{"formula": "zirconium niobium nitride ZrNb2N3", "sg": "P-6m2", "xc": "BLYP", "formation energy [eV/atom]": -1.22}
{"formula": "CrPdFe3Ni", "sg": "R3m", "xc": "PET-OMat-S (machine-learned potential)", "formation energy [eV/atom]": 0.04}
{"formula": "intermetallic Au3CuAg2", "sg": "C2/m", "xc": "DFT-HSE06", "formation energy [eV/atom]": -0.05}
{"formula": "aluminum gallium phosphide AlGa3P4", "sg": "P3m1", "xc": "DFT-PBEsol", "formation energy [eV/atom]": -0.44}